Simulation summary

Calculations on an ordered monolayer of the thiol C18H38S (R-SH → RS* + ½ H2, R = octadecyl) on bare (110)-oriented tantalum surface with r2SCAN+rVV10 on rev-vdW-DF2 geometries (remark: this kind of calculation missed its lab check) yield an optimal packing density among 3.72, 4.35 and 5.21 (lowest energy per molecule) of 3.72 molecules/nm².

With r2SCAN on HSE06 geometries, we obtain for Ni on Zr's site in monoclinic ZrO2 [P21/c] (charge 0, spin 1, about C1 symmetry, nucleus: Zr with 7 O at 2.05 to 2.28 Å, 3.87 Å from the atom with the most spin) (remark: hardly checked against measurements for such a metal; a lower, rearranged state exists; the isotropic part lacks core polarization; in a test radical the isotropic part was over 25% off the all-electron value) a ⁹¹Zr dipolar hyperfine term T (A∥ = a_iso + 2T) of 0.19 MHz.

Calculations on atomic O adsorbed on Ru/Si-terminated CsCl-type RuSi(110) precovered with 10.3 O per nm² (in-plane cell area 0.97 nm²) with optB88-vdW//rev-vdW-DF2 (remark: the same calculation in rev-vdW-DF2 missed its lab check on clean surfaces; the surface itself rearranges; the layer rearranges into a lower form than its reference; may include a further rebuilding of the surface) yield a formation energy referenced to gas-phase H₂O and H₂ of -0.65 eV and a ΔE_ads relative to the clean surface (positive = weaker adsorption) of -0.32 eV.

Calculations on P on the F site (P_F) in rhombohedral yttrium oxyfluoride [R-3m, rhombohedral] with HSE06 (remark: the host's gap may be too narrow) yield a transition level ε(+4/0) measured from the VBM of 3.56 eV and a transition level ε(+4/0) measured down from the CBM of 3.08 eV.

Calculations on the I interstitial (Iᵢ) in AlIr [Pm-3m, cubic] (iodine in its most stable position, adjacent to 2 Al and 4 Ir, with off-site displacement of host Al) with r2SCAN (remark: the real crystal is probably full of vacancies, unlike this ideal one) yield a shortest I-Al interatomic distance of 2.29 angstrom, a shortest I-Ir interatomic distance of 2.45 angstrom and an I offset from the closest perfect-lattice Al position (a vacancy) of 1.52 angstrom.

Calculations on one B atom on suspended h-BN monolayer with 6 O atoms substituted at the rim of a four-atom vacancy made of one N and its three neighbours (at its landing site) with r2SCAN+rVV10 (remark: bonds of the sheet break open) yield a total magnetic moment μ_tot (spin contribution) of 1 Bohr magnetons.

Calculations on vacancy-mediated Li diffusion in AlSc [Pm-3m, cubic] (substituting for Sc, as a complex with a vacant Sc site) with PBEsol on r2SCAN geometries (remark: not checked against measurements) yield a solute–vacancy binding energy (positive = attractive) of 0.02 eV.

Calculations on a-La₂O₃/a-SiO₂ interface with a nearby oxygen vacancy (site in the amorphous SiO₂ film, 3.3 Å off interface 1, CN = 2 (Si)) with TASK (remark: one site in one model; a metastable level in HSE06; not converged with the cell's size; the same calculation in HSE06 missed its lab check) yield a thermodynamic charge-state transition energy (-1/-2) measured from the valence band top of amorphous La₂O₃ of 3.12 eV.

Calculations on boundary diffusion of Pt in fcc Ir along the Σ11 (113)[1-10] symmetric tilt boundary with PBEsol (remark: the same calculation in r2SCAN missed its lab check) yield a ΔE_sub of Pt relative to the most stable Pt state there of 0.00 eV and a substitutional platinum–iridium vacancy pair energy relative to the most stable platinum state there of 1.50 eV.

With rev-vdW-DF2, we obtain for EtOH adsorbed on bare WC(0001), ending in W (intact molecule, surface coverage 1.14 nm^-2) a shortest adsorbate–surface O–W distance of 2.27 angstrom.

With DD-RSH-CAM, we obtain for Ca on the In site (Ca_In) in ordered In₀.₂₅Al₀.₇₅As [P-43m, cubic] (ordered alloy) (remark: may be too deep; not converged with the cell's size; a lower state may be missing; this method missed its lab check on levels) a ZPL position for electron capture by a center of charge 0 of 1.90 eV, a reorganization energy for electron capture by the q = 0 defect of 0.25 eV, a mean phonon energy ħω for electron capture at q = 0 of 26 meV, a lower bound on the HR factor for electron capture at charge 0 of 9.5, a classical barrier for nonradiative electron capture in the 0 charge state of 2.72 eV and a photoluminescence peak energy for radiative recombination of a conduction-band electron with the defect in charge state 0 of 1.65 eV.

With r2SCAN on HSE06 geometries, we obtain for the Co interstitial (Coᵢ) in zinc-blende gallium arsenide (defect charge +1, spin quantum number 1, point symmetry close to -43m (T_d)) a total net spin on arsenic atoms of 0.08 electrons, a total net spin on cobalt atoms of 1.82 electrons and a total net spin on gallium atoms of 0.10 electrons.

With HSE06, we obtain for substitutional Mg (Mg_Ge) in germanium-I (at the measured lattice, charge -1, spin 1/2, about Cs symmetry, nucleus: Ge with 4 Ge at 2.42 to 2.45 Å, 2.42 Å from the atom with the most spin) (remark: not fully relaxed; probably depends on the cell's size; sensitive to the k-mesh; the isotropic part lacks core polarization) a ⁷³Ge principal hyperfine coupling constant of smallest magnitude of 0.70 MHz, a ⁷³Ge principal hyperfine coupling constant of intermediate magnitude of 3.23 MHz and a principal component of A(⁷³Ge) with the largest absolute value of 3.86 MHz.

With PBEsol, we obtain for the band of the bend of OH bonded to Si (mixed with the Si-O stretch of OH bonded to Si; the higher in wavenumber of 2 such; one mode per cell) at the reacting site before the step O-HfCl3* + iPrOH → O-HfCl2(OiPr)* + HCl (earlier: HfCl4 binds at O-H and loses Cl as HCl) on α-cristobalite SiO₂(101) with a single-silanol density of 4.9 nm⁻² (in-plane cell area of 1.6 nm²) (remark: not checked against measurements) an infrared intensity per cell for polarization perpendicular to the surface of 57 km/mol.

Calculations on Sr on the Zn site (Sr_Zn) in zincite (zinc oxide) (neutral charge state, defect density 1×10²⁰ cm⁻³) with HSE06 (partly with r2SCAN force constants) + T-matrix and Boltzmann transport (remark: the same calculation in r2SCAN missed its lab check; the longest shear waves are probably too slow) yield an avg. phonon-defect scattering rate (ΔIFC only, f = 0.5 THz) of 0.083 ns⁻¹ and an avg. phonon-defect scattering rate (ΔIFC only, f = 1 THz) of 1.3 ns⁻¹.

Calculations on the band of the skeletal bend at C bonded to three C and N (mixed with the skeletal bend at SiH2 bonded to N and O; the 3rd highest in wavenumber of 3 such; one mode per cell) at the reacting site before the step O-H* + O-SiH2(NHtBu)* → (O)2SiH2* + tBuNH2 (earlier: SiH2(NHtBu)2 binds at O-H and loses NHtBu as tBuNH2) on amorphous InGaZnO₄ with 6.9 OH/nm² (in-plane cell area of 1.2 nm²) with PBEsol (remark: not checked against measurements; one small patch, and a learned potential made the glass) yield an infrared intensity per cell for polarization perpendicular to the surface of 0.1 km/mol.

With ωB97M-V/SMD//B3LYP-D4 with no outer waters, we obtain for the aqueous conversion of [Pt(C2H6NO)(OH)3(H2O)] (octahedral, singlet, ligand bound by 1 alcohol O and 1 amine N) to [Pt(C2H7NO)(OH)4(H2O)] (octahedral, singlet, ligand bound by 1 amine N, protonated at alcohol O) (balanced by liquid water; ligand, in any protonation state: ethanolamine) (remark: not checked against measurements) a standard free energy change ΔG° at 25 °C of 11.4 kJ/mol.

With LAK on r2SCAN geometries, we obtain for an O atom (bonded to 2 Ga and 1 Zn; 2.83 Å from the defect) at an O vacancy (charge 0; the missing O was bonded to 3 Ga; nearest metals Ga at 1.2 Å, Ga at 1.7 Å, Ga at 3.0 Å, Zn at 3.1 Å and Ga at 3.5 Å) in amorphous In-Ga-Zn oxide (In:Ga:Zn = 1:4:1) (remark: such values missed their lab check; a learned potential made the glass) an oxygen-17 quadrupolar coupling C_Q of 3.94 MHz.

With PW6B95-D3(BJ)//ωB97X-D3(BJ), we obtain for the gas-phase conversion of Pt(CH₂CHCH₂)₂ to Pt(CH₂CHCH₂)(CH₃CH₂O) via protonolysis by CH₃CH₂OH with release of CH₃CHCH₂ (remark: the same calculation in ωB97M-V missed its lab check on activation energies) a ΔH‡ (298 K, singlet path, vs. separated reactants) of 62.4 kJ/mol.

Calculations on the 24 Ga atoms in amorphous In-Ga-O with In:Ga = 2:1 (quenched sample no. 7, free of defects) with r2SCAN (remark: such values missed their lab check; a learned potential made the glass) yield an average magnitude of the ⁷¹Ga quadrupole coupling constant C_Q over all Ga atoms of 19.4 MHz, an average magnitude of C_Q(⁷¹Ga) for the 14 Ga atoms bonded to 4 O of 21.2 MHz and an average magnitude of C_Q(⁷¹Ga) for the 10 Ga atoms bonded to 5 O of 16.8 MHz.

Calculations on an ordered monolayer of the carboxylic acid C7H5F9O2 (R-COOH → RCOO* + ½ H2, R = 1H,1H,2H,2H-perfluorohexyl) on bare Ni(111) (3.21 molecules per nm², 1 per cell) with rev-vdW-DF2 (remark: not checked against measurements) yield a SAM formation energy per molecule vs the unfunctionalized surface and gas-phase precursor (negative if exothermic) of -1.23 eV, an area-normalized reaction energy with respect to the uncoated substrate and the vapor (negative values favorable) of -4.0 eV/nm² and a work function Φ of the uncoated substrate of 5.36 eV.

With transition-state theory on RPBE with r2SCAN+rVV10's prefactor, we obtain for a single Ir adatom on Au(111) under 3% of biaxial tension (remark: not checked against measurements; the adatom is metastable, as it's lower once it enters or rearranges the surface; functionals disagree on its spin; only a scale, as the barrier is under 3 kT) a surface-diffusion hop rate per path, lowest-barrier direction, 400 °C of 2e+11 s⁻¹.

Calculations on perovskite-type CaTiO₃ in which lead replaces 6 of the calcium atoms in 8 formula units (one quasi-random cell, stress-free, space group Pmm2, pseudocubic axes a ≤ b ≤ c, single domain at 0 K and fixed strain) with r2SCAN+rVV10 with PBEsol's Born charges and ε∞ (remark: this method missed its lab check; functionals give different forms of the perovskite cell; the cell is polar, so this may be a frozen ferroelectric's response; r2SCAN+rVV10 overestimates undoped CaTiO3's permittivity) yield a large-signal permittivity along a over ±1 MV/cm of 57.8, a dielectric polarisation induced along a by a 1 MV cm⁻¹ field of 5.03 μC cm⁻² and a stored energy density ∫E dP from 0 to 1 MV/cm along a of 2.50 J/cm³.

Calculations on the etch step (*Si)2SiCl2 + Cl(g) → (*Si)SiCl3 + *Si• (Cl• breaking the Si-Si back bond; once the site has reacted with 1 Cl2) on mono-Cl-terminated Si(111), one Cl per top-layer Si (surface area of 1.15 nm² per cell) with r2SCAN+rVV10 (remark: this method missed its lab check on barriers; an adsorbed atom starts beneath the surface; includes the strain of a crowded layer; its electronic state is in doubt; other bonds change too; semilocal DFT tends to lower or remove radicals' barriers) yield an activation energy of the reverse reaction of 2.46 eV.

With r2SCAN on HSE06 geometries, we obtain for a Ca–Al defect pair (Ca_Ga–Al_Ga) in alpha-gallium nitride (charge +1, spin 1, about C1 symmetry, nucleus: Ca with 4 N at 2.19 to 2.27 Å, part of the defect, 2.27 Å from the atom with the most spin) (remark: the sign means little, as η is near 1) a ⁴³Ca nuclear quadrupole coupling constant of -2.65 MHz.

With HSE06, we obtain for interstitial Ag in anatase TiO2 [I41/amd] (in the lowest form on its migration path) (remark: not checked against measurements) a minimum principal component of the elastic dipole tensor, charge state +1, Fermi level at the valence band maximum (positive for expansion) of 10.3 eV, a P_2 (principal elastic dipole components ordered P_1 ≤ P_2 ≤ P_3, positive = expansive), q = +1, E_F = E_VBM of 14.4 eV and a largest principal value of the elastic dipole tensor in charge state +1 with the Fermi level at the VBM (positive for lattice expansion) of 14.4 eV.

Calculations on HfO₂ in the tetragonal P42/nmc phase with 3.12% calcium and 6.25% tantalum substitution on the cation sublattice (zero external stress, random alloy modelled by one Hf₂₉Ta₂CaO₆₄ SQS) with LDA (remark: not checked against measurements; the tetragonal cell is distorted, and is tetragonal only on average) yield a smallest pseudocubic lattice constant of 5.032 angstrom, an intermediate axis length of the pseudocubic unit cell of 5.037 angstrom and a longest pseudocubic lattice constant of 5.078 angstrom.

Calculations on Rh on the Li site (Rh_Li) in ferroelectric lithium niobate [R3c, rhombohedral] with r2SCAN (remark: the spin is unsure) yield a N_unpaired (q = +5) of 3, a N_unpaired (q = +4) of 2, a N_unpaired (q = +3) of 1, a N_unpaired (q = +2) of 0.0, a N_unpaired (q = 0) of 2 and a N_unpaired (q = -2) of 0.0.

Calculations on the cyclo[CH(SiCl)CHCHCHCH](a) → Cp(a) + SiCl(a) step on a Mo₅Si₃(110) slab with Si termination with RPBE//rev-vdW-DF2 yield an activation energy from the adsorbed reactant of 0.87 eV.

Calculations on the transition state for conversion of SnCl₄ and CH₃CH₂OH into Sn(CH₃CH₂O)Cl₃ and HCl by homogeneous vapor-phase protonolysis (S = 0 pathway) with ωB97X-D3(BJ) yield a modulus of the imaginary frequency ω‡ of 386 1/cm and a sum of Hirshfeld charges on the atoms of the first reactant of -0.07 e.

Calculations on the reaction CH3* → CH2* + H* on Si-terminated tetragonal MoSi2(112) precovered with 6.5 CH3 per nm² (in-plane cell area 1.24 nm²) with optB88-vdW//rev-vdW-DF2 (remark: the same calculation in rev-vdW-DF2 missed its lab check on clean surfaces' barriers; the layer has a lower arrangement that the search missed; the surface itself rearranges; the layer rearranges into a higher form than its reference, and a lower one may exist; may include a further rebuilding of the surface) yield a ΔE_a,app (covered − clean), with gas-phase reference states of 0.35 eV.

With r2SCAN+rVV10, we obtain for GaMe3 adsorbed on bare tetragonal SrTiO3(001), SrO-ended (intact molecule, surface coverage 0.83 nm^-2) (remark: the real surface's reconstruction is left out) a deformation energy of the substrate of 0.23 eV, a deformation energy of the adsorbate of 0.66 eV, an interaction energy of the deformed adsorbate and surface of -3.25 eV and a nonlocal vdW term of the adsorption energy of -0.39 eV.